Computed values

triclinic magnesium metasilicate (MgSiO3) (P-1, #2), (011) face by r2SCAN → surface energy γ 0.72 J m⁻²